Calculated properties

formula  system  functional  remark  isotropic ²⁹Si hyperfine coupling a [MHz]  axial ²⁹Si hyperfine coupling b (A∥ = a + 2b) [MHz]
c-Si  interstitial Ti atom (Ti$_{i}$), charge 0, spin 1, about C3v symmetry, nucleus: Si with 4 Si at 2.33 to 2.41 Å and 1 Ti at 2.47 Å, 2.47 Å from the atom with the most spin, mean of 3 alike  HSE06  the ground state is unsure; rough, as it's sensitive to the k-mesh; the isotropic part lacks core polarization  13.4  -1.31